Simulation summary

* tantalum mononitride (space group P-62m), diffusion of interstitial I, I on the N site with that atom kicked out in the ground state, along the fastest diffusion direction, [001]: PBEsol + harmonic transition-state theory on rescaled r2SCAN geometries and vibrations (remark: not checked against measurements; the small cell strains the interstitial, raising its energy; the small cell strains the saddle, raising its energy; one saddle of the network is mostly a move of host atoms, with an assumed prefactor; a lower path may have been missed; most of the impurity would be trapped at vacancies, so a measured diffusivity would be lower) log₁₀[D(100 °C)/(m² s⁻¹)] -57.2, log₁₀[D(400 °C)/(m² s⁻¹)] -34.9, log₁₀[D(800 °C)/(m² s⁻¹)] -24.5, diffusion activation energy Q (from the slope of the Arrhenius plot at 400 °C) 3.72 eV, common logarithm of the diffusion frequency factor D₀ in m²/s at 400 °C -7.0
* reaction Ir(MeCp)(chd)* → Ir(MeCp)* + chd* on Ir(211) precovered with 1.6 (MeCp) per nm², 1.82 nm² cell, chd: 1,3-cyclohexadiene: rev-vdW-DF2 (remark: this method missed its lab check on clean surfaces' barriers; the clean surface's value is doubtful) ΔETS relative to the clean surface (gas-phase reference for both) 2.51 eV
* non-crystalline Si2N2O, reaction Si-O + CH3OH → Si-OCH3 + H-O of one molecule with one Si-O bond, a single typical 1.61 Å bond between the attacked Si (bound to 3 O, 1 N) and the leaving O (bound to 2 Si, bond angle 114°): r2SCAN+rVV10 (remark: a learned potential made the glass; the attacked bond doesn't fully break) calculated Γ-point band gap of the cell at the transition state 3.35 eV, calculated Eg(Γ) of the product cell 3.38 eV
* CoFe (space group Pm-3m), in shear on (110) along [001], other stresses relaxed: PBEsol (remark: past the first instability in PBEsol) total magnetization per 2-atom cell under 21% shear strain 4.49 μ_B, total magnetization per 2-atom cell under 24.5% shear strain 4.48 μ_B, total magnetization per 2-atom cell under 28% shear strain 4.46 μ_B, total magnetization per 2-atom cell under 31.5% shear strain 4.41 μ_B